Computed values

According to PBEsol, the band of the C-C stretch of CH bonded to two C and Hf (mixed with the rock of CH3 bonded to N; skeletal bend at Hf bonded to five C, two N and O; the lower in wavenumber of 2 such; one mode per cell) at the reacting site before the step O-Hf(C5H5)(NMe2)2* → O-HfH(C5H5)(NMe2)* + MeN=CH2 (earlier: HfCp(NMe2)3 binds at O-H and loses NMe2 as HNMe2) on (101) surface of α-cristobalite SiO₂ with 4.9 Q³ silanols/nm² (1.6 nm² cell) (remark: such values missed their lab check in r2SCAN+rVV10) has a harmonic vibrational frequency of 1135 cm^-1.

According to PBEsol at r²SCAN's lattice, a Nᵢ-Sn_Si pair in Si (charge 0, Cs symmetry, local vibrational mode: the highest of 3) has a harmonic frequency calculated in the 64-atom host supercell with one k-point of 915 cm^-1.